- the reaction MoH2Cp2* → MoHCp2* + H* on Si-terminated tetragonal MoSi2(112) precovered with 15.7 Si per nm², 1.65 nm² cell: optB88-vdW//rev-vdW-DF2 (remark: the same calculation in rev-vdW-DF2 missed its lab check on clean surfaces' barriers; the surface itself rearranges; the layer rearranges into a lower form than its reference; an adsorbed state may be short-lived; the barrier may be far too high, as the path may not begin at the reactant's lowest pose; the search may have missed a lower arrangement of the layer; the layer is metastable) transition-state energy relative to the adsorbed reactant 1.70 eV
- H2S adsorbed on bare TiC(100), coverage 0.82 per nm², intact: vdW-DF2 (remark: at best metastable, as a reacted form is lower in r2SCAN+rVV10) d_min(S_ads-Ti_surf) 2.86 Å
- 3C-SiC (F-43m) with Bi on 6.25% of the C sites (3.0×10²¹ cm⁻³), periodic array of neutral dopants, at the undoped r2SCAN lattice, no spin-orbit coupling: LAK on r²SCAN geometries (remark: not checked against measurements; the mass is rough, as the band is strongly mixed) ratio of doped to pristine band group velocity at the Fermi level, with supercell folding corrected for 1.08
- Y_Hf–V_O pair at the 180° domain wall lying in the (010) plane of the polar o-phase (Pca2₁) of Hf0.5Zr0.5O2, with the tetragonal pattern reversed and the polar layers in register, which is locally Pbca, cations ordered in planes that alternate along c, charge +1, defect at (0, 0, 0) and (0.25, -0.25, -0.25) of the non-polar parent's cell, 3-fold O site, one defect per 53 Å² of wall: r²SCAN+rVV10 (remark: not checked against measurements; the defect partly reverses its neighbours; the defect changes its form as the wall passes; a layer can be half reversed, so the wall's places are only nominal; the defect's form is only metastable; uncorrected for its images' field, which can attract the wall) defect–domain-wall binding energy (positive = attractive) -0.055 eV
- the gas-phase dissociative ionization e⁻ + GaCl2(NEt2) → GaCl2⁺ + NEt2 + 2 e⁻: ωB97M-V//ωB97X-D3(BJ) (remark: not checked against measurements) thermochemical threshold at 0 K 11.23 eV
- zinc-blende SiGe, (P_Ge–Va_Si) defect complex, an ordered alloy, charge -2, spin 1/2, about Cs symmetry, nucleus: Si with 4 Ge at 2.40 to 2.41 Å, 6.22 Å from the atom with the most spin, mean of 2 alike: DD-PBE0 on HSE06 geometries (remark: the isotropic part lacks core polarization) ²⁹Si isotropic hyperfine coupling constant -8.24 MHz, anisotropic ²⁹Si hyperfine constant b (A∥ = a + 2b) -0.96 MHz
- a shorted capacitor of polar (Pca21) Hf0.5Zr0.5O2 (001) between N-ended MoN(0001) electrodes, 8 cation planes thick, ordered alloy, NiAs-type MoN strained to fit the film, abrupt single-domain model, polarization counted from cubic fluorite, at the interface that the polarization points away from: r²SCAN+rVV10 (remark: not checked against measurements; the electrode is strained by up to 8.1%; an electrode reconstructed; the film reconstructed here) distance along the interface normal from the film's last cations to the 1st electrode layer 2.25 Å, electrode rumpling (first atomic layer) 0.13 Å, total Bader charge in the interface-side half of the electrode slab -1.71 e/nm², mean O Bader charge (outermost O sites of the film) -0.82 e, largest outward offset of the film's O from its terminal cation layer 0.99 Å
- (Zn, Si)-codoped w-Al0.75Sc0.25N with Zn on 4.17% and Si on 4.17% of cation sites, stress-free, one quasi-random Al32Sc12Si2Zn2N48 cell: PBEsol √(C33^D/ρ) 8.86 km/s
- a free-standing (100) film of 5 cation layers cut from rock salt (Fm-3m) MgO, bare: PBEsol on r²SCAN+rVV10 geometries (remark: not checked against measurements) surface energy per unit area (mean of both faces) 1.0 J/m^2, energy relative to the bulk rock salt (Fm-3m) phase 218.5 meV per cation, absolute vacuum-level difference between the two surfaces 0.00 eV
- amorphous In-Ga-Zn oxide (In:Ga:Zn = 1:1:4), O atom (of a hydroxyl; neighbours Zn at 2.16 Å (which has 5 O), In at 2.20 Å (6 O), In at 2.26 Å (6 O); H at 0.977 Å; 0.98 Å from the defect) at interstitial H (charge +1; as a hydroxyl; nearest metals Zn at 2.5 Å, Zn at 2.5 Å, In at 2.6 Å, Zn at 2.7 Å and In at 2.7 Å): LAK with a full core hole on r²SCAN geometries (remark: such values missed their lab check; a learned potential made the glass; includes a lasting rearrangement of the glass) chemical shift of the O K absorption edge onset vs. the same atom with the defect absent 1.90 eV, centre-of-gravity shift of the O K-edge absorption spectrum with respect to the same atom in the defect-free cell 1.05 eV
- the reaction Co(Me-amd)2* → Co(CH3NC(CH3)NCH2)(Me-amd)* + H* on Co(0001), Me-amd: N,N'-dimethylacetamidinate: RPBE//rev-vdW-DF2 transition-state level on the energy profile, with the gas-phase reactant as zero 1.11 eV
- Ru thermal ALD on Ru(0001) with Ru(Me-amd)2(CO)2 as the precursor and N2O as the co-reactant, doses: 10 Pa for 2 s then 100 Pa for 10 s, with 5 s purges, Me-amd: N,N'-dimethylacetamidinate: a mean-field microkinetic model on r²SCAN+rVV10//rev-vdW-DF2 (worse than guessing on published processes) (remark: this model missed its lab check; the model has no sink for the precursor's carbon, so any that stays limits growth; no growth of Ru, with solid C favoured; that may be false, as this functional puts deposition too far uphill) net GPC (Ru, 100 °C) 0.00 atoms/nm², net GPC (Ru, 200 °C) 0.085 atoms/nm²